First-principles data

PtIn<sub>6</sub> in No. 123, V<sub>In</sub>[0] (site 1 of 3), 28 atoms per supercell
functional: r2SCAN+SOC
D(E) averaged from about 0.4 eV below to about 0.4 eV above E<sub>F</sub>: 0.441 states/eV per atom

Mo<sub>15</sub>Co in No. 221, V<sub>Mo</sub>[0] (site 4 of 4), 32 atoms per supercell
functional: r2SCAN
D(E) averaged from about 0.4 eV below to about 0.4 eV above E<sub>F</sub>: 0.665 states/eV per atom
spin polarisation near the Fermi level: 4.49 %
net μ<sub>spin</sub> per cell: 4.057 μ_B
largest local magnetic moment (spin contribution): 1.899 μ_B

SrAuSi in P63/mmc, neutral Au vacancy, 24-atom cell
functional: PBEsol
D(E) averaged from about 0.4 eV below to about 0.4 eV above E<sub>F</sub>: 0.649 states/eV per atom

Y<sub>2</sub>PTe in No. 166, As<sub>P</sub>, dopant: As, 25%
functional: PBEsol
D(E) averaged from about 0.4 eV below to about 0.4 eV above E<sub>F</sub>: 0.345 states/eV per atom

Zr<sub>3</sub>Ti<sub>3</sub>GaSb<sub>2</sub> in No. 189
functional: r2SCAN
D(E) averaged from about 0.4 eV below to about 0.4 eV above E<sub>F</sub>: 0.505 states/eV per atom

Mn<sub>2</sub>Co<sub>3</sub>Ga in No. 164, Ge<sub>Ga</sub>, substituted fraction x = 1/6
functional: HSE06
remark: doubtful: the cell isn't fully relaxed
D(E) averaged from about 0.4 eV below to about 0.4 eV above E<sub>F</sub>: 0.398 states/eV per atom
spin polarisation near the Fermi level: -30.89 %
net μ<sub>spin</sub> per cell: 75.25 μ_B
largest local magnetic moment (spin contribution): 3.877 μ_B

BaAg10Zn2 in P-1
functional: SG4
D(E) averaged from about 0.4 eV below to about 0.4 eV above E<sub>F</sub>: 0.336 states/eV per atom

PbFCl-type EuOCl in No. 129, F<sub>O</sub>, substituted fraction x = 1/8
functional: HSE06
remark: doubtful: the run may have ended in a false, metastable or unconverged electronic or spin state
D(E) averaged from about 0.4 eV below to about 0.4 eV above E<sub>F</sub>: 0.278 states/eV per atom
spin polarisation near the Fermi level: 100 %
largest local magnetic moment (spin contribution): 6.157 μ_B